Simulation summary

With harmonic transition-state theory on optB88-vdW//rev-vdW-DF2, we obtain for AlH3* + ScI3* -> AlH3I* + ScI2* on Al/Sc-terminated Al3Sc (111) (remark: the same calculation in rev-vdW-DF2 missed its lab check on barriers; the barrier may be too low, as DFT didn't follow the whole path) a log₁₀(k1/s⁻¹), forward step, per site with θ = 1 for each adsorbed reactant, T = 200 °C of -3.0, a log₁₀(k1/s⁻¹), forward step, per site with θ = 1 for each adsorbed reactant, T = 300 °C of -0.4 and a log₁₀(k1/s⁻¹), forward step, per site with θ = 1 for each adsorbed reactant, T = 400 °C of 1.5.

With harmonic transition-state theory on r2SCAN+rVV10//rev-vdW-DF2, we obtain for the reaction Ti(NH3)F* → Ti(NH3)* + F* on N/Ti-terminated TiN(100) (remark: the same calculation in rev-vdW-DF2 missed its lab check on barriers) a log10 of the forward rate constant in s⁻¹ at 200 °C of 0.3, a log10 of the forward rate constant in s⁻¹ at 300 °C of 2.7 and a log10 of the forward rate constant in s⁻¹ at 400 °C of 4.3.

Calculations on the reaction MeCpH* → (MeCp)* + H* on Ru(0001) (MeCpH: 1-methylcyclopentadiene) with harmonic transition-state theory on optB88-vdW//rev-vdW-DF2 (remark: the same calculation in rev-vdW-DF2 missed its lab check on barriers) yield a log10 of the forward rate constant in s⁻¹ at 200 °C of 11.1, a log10 of the forward rate constant in s⁻¹ at 300 °C of 11.5, a log10 of the forward rate constant in s⁻¹ at 400 °C of 11.8, a log10 of the reverse rate constant in s⁻¹ at 300 °C, per site at unit coverages of 4.6 and a log10 of the reaction probability per incident gas molecule at 300 °C of 0.0.

Calculations on N2H4* → NH2NH* + H* on Mo(110) already carrying 7.1 × 10¹⁴ NH/cm² (simulation cell of 1.12 nm² in the surface plane) with harmonic transition-state theory on RPBE//rev-vdW-DF2 (remark: the layer has a lower arrangement that the search missed; the layer rearranges into a higher form than its reference, and a lower one may exist; the search may have missed a lower arrangement of the layer) yield a log10 of the forward rate constant in s⁻¹ at 200 °C of 6.5, a log10 of the forward rate constant in s⁻¹ at 300 °C of 7.7 and a log10 of the forward rate constant in s⁻¹ at 400 °C of 8.5.

Calculations on the reaction MoHCp2* → MoCp2* + H* on Mo/Si-terminated tetragonal MoSi2(110) with harmonic transition-state theory on RPBE//rev-vdW-DF2 yield a log10 of the forward rate constant in s⁻¹ at 200 °C of 7.6, a log10 of the forward rate constant in s⁻¹ at 300 °C of 8.6, a log10 of the forward rate constant in s⁻¹ at 400 °C of 9.4 and a log10 of the reverse rate constant in s⁻¹ at 300 °C, per site at unit coverages of 7.7.

With harmonic transition-state theory on rev-vdW-DF2, we obtain for the reaction cyclo[BBB]* → BBB* on Ir(211) (remark: this method missed its lab check on barriers; no saddle, as the path falls straight to the products) a log10 of the forward rate constant in s⁻¹ at 200 °C of 12.9, a log10 of the forward rate constant in s⁻¹ at 300 °C of 12.9, a log10 of the forward rate constant in s⁻¹ at 400 °C of 12.8 and a log10 of the reverse rate coefficient in s⁻¹ at 300 °C of 6.9.

With harmonic transition-state theory on r2SCAN+rVV10//rev-vdW-DF2, we obtain for the reaction tmeda* + O* → CH3N(CH3)CH2CHN(CH3)CH3* + OH* on Co(0001) (tmeda: tetramethylethylenediamine) (remark: the same calculation in rev-vdW-DF2 missed its lab check on barriers; a lower path, on which other bonds change too, may exist) a log₁₀(k1/s⁻¹), forward step, per site with θ = 1 for each adsorbed reactant, T = 200 °C of 0.1, a log₁₀(k1/s⁻¹), forward step, per site with θ = 1 for each adsorbed reactant, T = 300 °C of 2.3, a log₁₀(k1/s⁻¹), forward step, per site with θ = 1 for each adsorbed reactant, T = 400 °C of 3.8 and a log10 of the reverse rate constant in s⁻¹ at 300 °C, per site at unit coverages of 0.2.

With harmonic transition-state theory on optB88-vdW//rev-vdW-DF2, we obtain for the reaction Si2* → 2 Si* on Si-terminated Mo3Si(110) (remark: the same calculation in rev-vdW-DF2 missed its lab check on barriers) a log10 of the forward rate constant in s⁻¹ at 200 °C of 8.9, a log10 of the forward rate constant in s⁻¹ at 300 °C of 9.5, a log10 of the forward rate constant in s⁻¹ at 400 °C of 10.0 and a log10 of the reverse rate constant in s⁻¹ at 300 °C, per site at unit coverages of 9.2.

With harmonic transition-state theory on r2SCAN+rVV10//rev-vdW-DF2, we obtain for the reaction CH3C(O)CHC(CH2)O* → CH3C(CH)O* + CH2CO* on Si-terminated MnP-type RhSi(011) (axes b < a < c) (remark: the same calculation in rev-vdW-DF2 missed its lab check on barriers) a log10 of the forward rate constant in s⁻¹ at 200 °C of -0.7, a log10 of the forward rate constant in s⁻¹ at 300 °C of 1.7, a log10 of the forward rate constant in s⁻¹ at 400 °C of 3.3 and a log10 of the reverse rate constant in s⁻¹ at 300 °C, per site at unit coverages of 4.1.

With harmonic transition-state theory on rev-vdW-DF2, we obtain for the bimolecular surface step on Al/Co-terminated CoAl(110) that takes Co(tmeda)Cl2* + Al(CH3)2Cl* to Co(tmeda)Cl* + Al(CH3)2Cl2* (tmeda: tetramethylethylenediamine) (remark: this method missed its lab check on barriers; close to its periodic image, so may depend on the cell's size; only an estimate, as no saddle converged; further bonds break past the saddle) a log₁₀(k1/s⁻¹), forward step, per site with θ = 1 for each adsorbed reactant, T = 200 °C of 5.4, a log₁₀(k1/s⁻¹), forward step, per site with θ = 1 for each adsorbed reactant, T = 300 °C of 6.3 and a log₁₀(k1/s⁻¹), forward step, per site with θ = 1 for each adsorbed reactant, T = 400 °C of 7.0.

Calculations on the reaction RuCl4* + Si* → RuCl3* + SiCl* on Ru/Si-terminated CsCl-type RuSi(110) with harmonic transition-state theory on r2SCAN+rVV10//rev-vdW-DF2 (remark: the same calculation in rev-vdW-DF2 missed its lab check on barriers; the barrier may be too low, as DFT didn't follow the whole path) yield a log₁₀(k1/s⁻¹), forward step, per site with θ = 1 for each adsorbed reactant, T = 200 °C of 7.7, a log₁₀(k1/s⁻¹), forward step, per site with θ = 1 for each adsorbed reactant, T = 300 °C of 8.5, a log₁₀(k1/s⁻¹), forward step, per site with θ = 1 for each adsorbed reactant, T = 400 °C of 9.1 and a log10 of the reverse rate constant in s⁻¹ at 300 °C, per site at unit coverages of 1.5.

Calculations on F atom transfer from adsorbed CCCC(CF2)O to the Al-terminated θ-CuAl2(001) surface, leaving CCCC(CF)O* with harmonic transition-state theory on r2SCAN+rVV10//rev-vdW-DF2 (remark: the same calculation in rev-vdW-DF2 missed its lab check on barriers) yield a log10 of the forward rate constant in s⁻¹ at 200 °C of 8.9, a log10 of the forward rate constant in s⁻¹ at 300 °C of 9.6 and a log10 of the forward rate constant in s⁻¹ at 400 °C of 10.1.